Computed values

Q: What does rVV10 give for phosphorus at the sulfur position (PS) (next to 3 Ta) in Ta<sub>2</sub>Sn<sub>3</sub>S<sub>2</sub>Se<sub>8</sub> in P3m1 (substitution level 1/6)?
A: The near-Fermi-level density of states (DOS, window half-width ≈ 0.4 eV) is 0.342 states/eV per atom.

Q: What does optB88-vdW give for zinc at the silicon position (ZnSi) in SrAl<sub>3</sub>Si in I4mm (substitution level 1/5)?
A: The near-Fermi-level density of states (DOS, window half-width ≈ 0.4 eV) is 0.325 states/eV per atom.

Q: What does DFT (r2SCAN) give for a neutral N vacancy in In3NSb2 in I-4m2 (30-atom cell)?
A: The near-Fermi-level density of states (DOS, window half-width ≈ 0.4 eV) is 0.271 states/eV per atom.

Task: estimate the DFT (r2SCAN) result for Co<sub>4</sub>PtNi<sub>2</sub> in Cm.
Answer: near-Fermi-level density of states (DOS, window half-width ≈ 0.4 eV) 0.989 states/eV per atom, spin polarization around the Fermi energy -71.46 % and largest local spin magnetic moment μ<sub>spin</sub> 1.984 Bohr magnetons

Task: estimate the DFT (PBEsol) result for a neutral gold vacancy (VAu) (next to 2 Au and 10 Cu) in Au<sub>5</sub>Cu<sub>7</sub> in C2/m (supercell of 36 atoms).
Answer: near-Fermi-level density of states (DOS, window half-width ≈ 0.4 eV) 0.313 states/eV per atom

Q: What does r²SCAN+rVV10 give for iodine at the tellurium position (ITe) (site 1 of 3) in ZrTe<sub>3</sub> (zirconium tritelluride) in P2<sub>1</sub>/m (substitution level 1/24)?
A: The near-Fermi-level density of states (DOS, window half-width ≈ 0.4 eV) is 0.265 states/eV per atom.

Task: estimate the HISS result for Rh<sub>2</sub>Pt<sub>4</sub>In<sub>5</sub>Sn<sub>3</sub> in Pm.
Answer: near-Fermi-level density of states (DOS, window half-width ≈ 0.4 eV) 0.323 states/eV per atom

Q: What does DFT (r2SCAN) give for Co substituting for Fe in CrFe2AlC in P4/mmm (1 in 12)?
A: The near-Fermi-level density of states (DOS, window half-width ≈ 0.4 eV) is 0.668 states/eV per atom, the spin polarization around the Fermi energy is -44.95 %, the cell spin magnetic moment is 31.25 Bohr magnetons and the largest local spin magnetic moment μ<sub>spin</sub> is 2.112 Bohr magnetons.